First-principles data

## oxygen vacancy in amorphous indium–antimony oxide (In:Sb atomic ratio 5:1), 10 potential electron traps sampled, Fermi level at the conduction band bottom
HSE06 (relaxed in HSE06) results
remark: a learned potential made the glass; not checked against measurements
fraction of sites for which q = +2 is the stable charge state: 90 %
fraction of sites for which q = 0 is the stable charge state: 10 %